{"compound": "amorphous SiAsSe (atomic ratio Si:As:Se = 21:13:66)", "method": "r2SCAN+rVV10", "remark": "a learned potential made the glass", "density [g/cm³]": 3.666, "Young's modulus [GPa]": 12.561, "mean coordination": 2.547, "mean bond length [Å]": 2.334, "formation energy [eV/atom]": -0.276}